First-principles data

solid-state Ga(C$_{5}$H$_{11}$N)Cl$_{3}$ whose C$_{5}$H$_{11}$N unit is written C$_{1}$CCNCC$_{1}$ in SMILES, molecular crystal, space group P$\bar{1}$, Z = 2 in the primitive cell by rev-vdW-DF2 (remark: this method missed its lab check on differences between like compounds) => Δ_subE_ZPE -1.7 kJ mol⁻¹
Ru(C$_{5}$H$_{5}$)$_{2}$(s), molecular crystal, space group Pnma, Z = 4 by rev-vdW-DF2 (remark: this method missed its lab check on differences between like compounds) => Δ_subE_ZPE -4.1 kJ mol⁻¹
sublimation 1/2 Al2(C2H6NO)2(Et)4(s) → AlC6H16NO(g) (C2H6NO has SMILES NCC[O-]), molecular crystal, space group P21/c, Z = 2 in the primitive cell by rev-vdW-DF2 (remark: this method missed its lab check on differences between like compounds) => Δ_subE_ZPE -6.0 kJ mol⁻¹
solid Mn(CO)5Cl, molecular crystal, space group Pnma, 4 formula units per primitive cell by rev-vdW-DF2 (remark: this method missed its lab check on differences between like compounds) => Δ_subE_ZPE -3.4 kJ mol⁻¹
the sublimation Al3(OMe)3Cl6(s) → Al3(OMe)3Cl6(g), molecular crystal, space group P21/c, 4 formula units per primitive cell by rev-vdW-DF2 (remark: this method missed its lab check on differences between like compounds) => Δ_subE_ZPE -3.4 kJ mol⁻¹
solid Ga(C3H9OP)Cl3 (C3H9OP has SMILES CP(C)(C)=O), molecular crystal, space group Cc, 2 formula units per primitive cell by rev-vdW-DF2 (remark: this method missed its lab check on differences between like compounds) => Δ_subE_ZPE -1.7 kJ mol⁻¹
Mo(C$_{5}$H$_{5}$)(CO)$_{3}$H(s), molecular crystal, space group P21/c, Z = 4 in the primitive cell by rev-vdW-DF2 (remark: this method missed its lab check on differences between like compounds) => Δ_subE_ZPE -2.9 kJ mol⁻¹
the sublimation 1/2 Ga2(C2H4S2)2(Me)2(s) → GaC3H7S2(g) (C2H4S2 has SMILES [S-]CC[S-]), molecular crystal, space group P-1, 1 formula unit per primitive cell by rev-vdW-DF2 (remark: this method missed its lab check on differences between like compounds; a free molecule has an imaginary mode) => Δ_subE_ZPE -3.8 kJ mol⁻¹
solid Nb(NtBu)(NMe2)3, ordered representation of a disordered molecular crystal, in space group R$\bar{3}$, primitive cell containing 2 formula units by rev-vdW-DF2 (remark: this method missed its lab check on differences between like compounds) => Δ_subE_ZPE -3.1 kJ mol⁻¹
the sublimation 1/2 Al2(OSiMe3)2Cl4(s) → AlC3Cl2H9OSi(g), molecular crystal, space group P21/c, 2 formula units per primitive cell by rev-vdW-DF2 (remark: this method missed its lab check on differences between like compounds) => Δ_subE_ZPE -5.4 kJ mol⁻¹
sublimation In2(C7H10F6NO2)2(Me)4(s) → In2(C7H10F6NO2)2(Me)4(g) (C7H10F6NO2 has SMILES COCCNCC([O-])(C(F)(F)F)C(F)(F)F), molecular crystal, space group P21/c, Z = 2 in the primitive cell by rev-vdW-DF2 (remark: this method missed its lab check on differences between like compounds) => Δ_subE_ZPE -6.4 kJ mol⁻¹
sublimation 1/2 Ti2(OiPr)4Cl4(s) → TiC6Cl2H14O2(g), molecular crystal, space group P21/c, Z = 2 in the primitive cell by rev-vdW-DF2 (remark: this method missed its lab check on differences between like compounds) => Δ_subE_ZPE -5.5 kJ mol⁻¹
solid In2(tmeda)(Me)6, molecular crystal, space group P21/c, 2 formula units per primitive cell, hypothetical packing copied from the Ga analogue by rev-vdW-DF2 (remark: this method missed its lab check on differences between like compounds; the real compound may be bridged, and far less volatile) => Δ_subE_ZPE -6.4 kJ mol⁻¹
sublimation 1/2 Al2(C4H7O3)2(Me)4(s) → AlC6H13O3(g) (C4H7O3 has SMILES COC(=O)C(C)[O-]), molecular crystal, space group P21/c, Z = 2 in the primitive cell, hypothetical structure based on the Ga analogue by rev-vdW-DF2 (remark: this method missed its lab check on differences between like compounds) => Δ_subE_ZPE -7.4 kJ mol⁻¹
Ir$_{4}$F$_{20}$(s) → Ir$_{4}$F$_{20}$(g), molecular crystal, space group P21/c, Z = 2 in the primitive cell, hypothetical structure based on the Rh analogue by rev-vdW-DF2 (remark: this method missed its lab check on differences between like compounds) => Δ_subE_ZPE -3.6 kJ mol⁻¹
solid Ni(C10H20N3S2)2 (C10H20N3S2 has SMILES CCN(CC)C(=S)N=C([S-])N(CC)CC), molecular crystal, space group P$\bar{1}$, Z = 2 in the primitive cell by rev-vdW-DF2 (remark: this method missed its lab check on differences between like compounds) => Δ_subE_ZPE -3.9 kJ mol⁻¹
sublimation 1/2 Ga2(C6H12NO)2(Me)4(s) → GaC8H18NO(g) (C6H12NO has SMILES CC([O-])=NC(C)(C)C), molecular crystal, space group P-1, hypothetical packing copied from the Al analogue by rev-vdW-DF2 (remark: this method missed its lab check on differences between like compounds; a free molecule has an imaginary mode) => Δ_subE_ZPE -3.3 kJ mol⁻¹
ZrCl$_{4}$(s) → ZrCl$_{4}$(g), chain structure, P2/c, Z = 2 (primitive cell) by rev-vdW-DF2 (remark: this method missed its lab check on differences between like compounds) => Δ_subE_ZPE -2.9 kJ mol⁻¹
ZrF$_{4}$(s) → ZrF$_{4}$(g), framework structure, space group P42/m, 8 formula units per primitive cell by rev-vdW-DF2 (remark: this method missed its lab check on differences between like compounds) => Δ_subE_ZPE -6.1 kJ mol⁻¹
solid W(dmamp)2(NtBu)2, molecular crystal, space group P$\bar{1}$, Z = 2 in the primitive cell by rev-vdW-DF2 (remark: this method missed its lab check on differences between like compounds) => Δ_subE_ZPE -2.8 kJ mol⁻¹
sublimation 1/2 Hf2(C6H18N4Si)2(NMe2)4(s) → HfC10H30N6Si(g) (C6H18N4Si has SMILES CN(C)[Si]([N-2])(N(C)C)N(C)C), molecular crystal, space group P21/c, Z = 2 in the primitive cell by rev-vdW-DF2 (remark: this method missed its lab check on differences between like compounds) => Δ_subE_ZPE -5.4 kJ mol⁻¹
solid Zr(C7H7)(C5H4Me) (C7H7 has SMILES C1=CC=C[CH-]C=C1), molecular crystal, space group P21/c, 4 formula units per primitive cell by rev-vdW-DF2 (remark: this method missed its lab check on differences between like compounds) => Δ_subE_ZPE -3.0 kJ mol⁻¹
solid Ga2(C11H24Te2)Cl6 (C11H24Te2 has SMILES CC(C)(C)[Te]CCC[Te]C(C)(C)C), molecular crystal, space group P$\bar{1}$, Z = 2 in the primitive cell by rev-vdW-DF2 (remark: this method missed its lab check on differences between like compounds) => Δ_subE_ZPE -3.6 kJ mol⁻¹
solid In(iPr-guan)3, molecular crystal, space group P$\bar{1}$, Z = 2 in the primitive cell by rev-vdW-DF2 (remark: this method missed its lab check on differences between like compounds) => Δ_subE_ZPE -4.5 kJ mol⁻¹